{"compound": "hexagonal IrP₃O₉", "space_group": "P-6c2", "method": "hybrid DFT (HSE06)", "calculated minimum vertical gap between the valence and conduction bands [eV]": 4.21, "calculated fundamental gap including spin–orbit effects [eV]": 3.99}
{"compound": "orthorhombic Cu₂Si₂O₅", "space_group": "Ccc2", "method": "hybrid DFT (HSE06)", "calculated minimum vertical gap between the valence and conduction bands [eV]": 3.47, "mass density [g/cm3]": 3.05, "E_hull (compound itself excluded from the hull) [meV per atom]": 51}
{"compound": "rhombohedral scandium niobium carbide (Sc₂Nb₂C₃)", "space_group": "R-3m", "method": "DFT (r2SCAN)", "mass density [g/cm3]": 5.45, "E_hull (compound itself excluded from the hull) [meV per atom]": 33, "cohesion energy [eV/atom]": 6.97, "total density of states (TDOS) at EF [per eV per atom]": 0.22}
{"compound": "tetragonal ordered Hg₀.₅Cd₀.₅Te", "space_group": "P4₂/m", "method": "r2SCAN+rVV10", "cell volume per atom [Å³ per atom]": 35.1}
{"compound": "ScPt5Si", "space_group": "P4/mmm", "system": "(001) surface", "method": "DFT-PBEsol", "E_vac − EF [eV]": 5.12}
{"compound": "tetragonal Zr₂La₂O₅Se₂", "space_group": "I4/mmm", "method": "DFT (r2SCAN)", "cell volume per atom [Å³ per atom]": 18.8}
{"compound": "Ti6V8O20(BO4)(PO4)", "space_group": "P1", "method": "r2SCAN+U", "cell volume per atom [Å³ per atom]": 11.4}
{"compound": "trigonal MgTm₄C₂S₂Br₂", "space_group": "P-3m1", "method": "r2SCAN+rVV10", "cell volume per atom [Å³ per atom]": 19.8}
{"compound": "trigonal Si₂AsPCl₂", "space_group": "P3", "method": "DFT (r2SCAN)", "E_f [eV/atom]": -0.65}
{"compound": "rhombohedral scandium molybdenum oxide (ScMoO₃)", "space_group": "R3c", "method": "r2SCAN+U", "mass density [g/cm3]": 5.27, "E_hull (compound itself excluded from the hull) [meV per atom]": 28}
{"compound": "orthorhombic ZrAgRbTeSe₂", "space_group": "Cmcm", "method": "hybrid DFT (HSE06)", "calculated minimum vertical gap between the valence and conduction bands [eV]": 0.44, "calculated fundamental gap including spin–orbit effects [eV]": 0.35}
{"compound": "rhombohedral Ga₁₃SbAs₇P₇(41-50)", "space_group": "R3", "method": "DFT (r2SCAN)", "remark": "may be polar", "specific surface energy [J m-2]": 0.67}
{"compound": "monoclinic nickel chromium oxide (NiCr₂O₇)", "space_group": "P2₁", "method": "r2SCAN+U+rVV10", "total magnetic moment per atom [μ_B/atom]": 0.00}
{"compound": "rhombohedral RbKBiBO₆C", "space_group": "R-3m", "method": "r2SCAN+rVV10", "vertical energy gap from the conduction band edge to the next band up [eV]": 0.55, "minimum VB1–VB2 splitting over states near the VBM [eV]": 0.01, "effective hole mass mh* along the direction of smallest mass [m0]": 1.56, "energy separation between the VBM and the opposite-spin valence band edge [eV]": 0.00, "vertical energy spacing from the valence band edge to the next band below [eV]": 0.05}
{"compound": "orthorhombic Hf₃Si₂As₄", "space_group": "Pmmn", "method": "DFT (r2SCAN)", "total magnetic moment per atom [μ_B/atom]": 0.00}
{"compound": "orthorhombic ZrIBr₂", "space_group": "Pmmn", "method": "r2SCAN+rVV10", "mass density [g/cm3]": 4.62, "E_hull (compound itself excluded from the hull) [meV per atom]": 3, "cohesion energy [eV/atom]": 4.00}
{"compound": "rhombohedral MgB₂N₂", "space_group": "R-3m", "method": "r2SCAN+rVV10", "calculated minimum vertical gap between the valence and conduction bands [eV]": 4.79}
{"compound": "orthorhombic Lu₂GdH₃O₃", "space_group": "Imm2", "method": "DFT (r2SCAN)", "compression modulus [GPa]": 139}
{"compound": "triclinic Au₂Ag₈Te₅Br₃₀", "space_group": "P-1", "method": "DFT (r2SCAN)", "shear modulus [GPa]": 4, "E-modulus [GPa]": 10}
{"compound": "triclinic W₃SeF₁₆", "space_group": "P1", "system": "neutral W-site vacancy (V(W)), μ_W at the W-rich limit", "method": "DFT (r2SCAN)", "ΔEf [eV]": 4.85}
{"compound": "gamma-Ca2SiO4", "space_group": "Pnma", "method": "an estimate of Ce³⁺'s light (r2SCAN+U ΔSCF and a learned potential's force constants)", "predicted Stokes shift ΔS of the Ce³⁺ activator [eV]": 0.45, "estimated spectral width of each of the two luminescence bands of trivalent cerium at 300 K [meV]": 280}
{"compound": "trigonal CsSi₂₁As₃", "space_group": "P-31m", "method": "DFT (r2SCAN)", "mass density [g/cm3]": 2.83, "E_hull (compound itself excluded from the hull) [meV per atom]": 44, "cohesion energy [eV/atom]": 4.35, "total density of states (TDOS) at EF [per eV per atom]": 0.16}
{"compound": "Zn3Ga10As4Te12", "space_group": "P-43n", "method": "r2SCAN+rVV10", "cell volume per atom [Å³ per atom]": 27.7}
{"compound": "monoclinic indium oxide (In₂O₃)", "space_group": "C2/m", "method": "DFT (r2SCAN)", "calculated bandgap [eV]": 1.56, "expt.": "In2O3 (Ia-3): optical gap = 3.75 eV (undoped)"}
{"compound": "CsAsF6", "space_group": "R-3m", "method": "DFT (r2SCAN)", "flatness of the Wulff polyhedron": 1, "elongation of the Wulff shape": 1.1}
{"compound": "orthorhombic Ca₂LaCd₂Ge₂O₁₂As", "space_group": "Ibca", "method": "hybrid DFT (HSE06)", "calculated minimum vertical gap between the valence and conduction bands [eV]": 3.94}
{"compound": "tetragonal cesium zinc oxide (Cs₂ZnO₂)", "space_group": "I4/mmm", "method": "DFT (r2SCAN)", "total magnetic moment per atom [μ_B/atom]": 0.00}
{"compound": "tetragonal iron gallium oxide (FeGa₂O₄)", "space_group": "I4₁/amd", "method": "r2SCAN+U", "cell volume per atom [Å³ per atom]": 10.6}
{"compound": "trigonal BaK₂Ge₄B₁₄N₁₄", "space_group": "P3", "method": "hybrid DFT (HSE06)", "calculated fundamental gap including spin–orbit effects [eV]": 1.67}
{"compound": "Hf15WO32", "space_group": "P1", "method": "DFT (r2SCAN)", "remark": "the magnetic order is undecided", "total magnetic moment per atom [μ_B/atom]": 0.04}
{"compound": "triclinic Ti₈Hf₃GdO₂₃Cl", "space_group": "P1", "method": "DFT (r2SCAN)", "cell volume per atom [Å³ per atom]": 12.0}
{"compound": "orthorhombic intermetallic VIr₄Zn₃", "space_group": "Pmmn", "method": "DFT (r2SCAN)", "total magnetic moment per atom [μ_B/atom]": 0.00}